Simulation summary

When SrAuO2 [Pmma, no. 51] is calculated with r²SCAN, the visible light transmittance of a 10 nm film is 66 %.

When BaPtSb [P-6m2] is calculated with r2SCAN+rVV10, the visible light transmittance of a 10 nm film is 45 %.

We ran r²SCAN on SrNi2Rh [R-3m, no. 166] and found that its visible light transmittance of a 10 nm film is 28 %.

When CaAs2 [Cmcm, no. 63] is calculated with r²SCAN, the visible light transmittance of a 10 nm film is 44 %.

When LiPd [P-6m2, no. 187] is calculated with r²SCAN, the visible light transmittance of a 10 nm film is 34 %.

When HfTeS [P3m1] is calculated with r2SCAN+rVV10, the visible light transmittance of a 10 nm film is 39 %.

We ran r²SCAN on SrPF [Cmcm, no. 63] and found that its visible light transmittance of a 10 nm film is 83 %.

We ran r²SCAN on CuAlAsO [P4/nmm] and found that its visible light transmittance of a 10 nm film is 26 %.